When Ni7PtMnFe3 (space group Pmmm) is calculated with DFT-PBEsol, the E_f is -0.1 eV per atom.

We ran GAM on Sr4Te3 (space group R-3m) and found that its E_f is -1.1 eV per atom.

When NbTi4N5 (space group I4/mmm) is calculated with SevenNet-0 (machine-learned potential), the E_f is -1.6 eV per atom.

When ZnAsP (space group P3m1) is calculated with MACE-MPA-0 (machine-learned potential), the E_f is 0.1 eV per atom.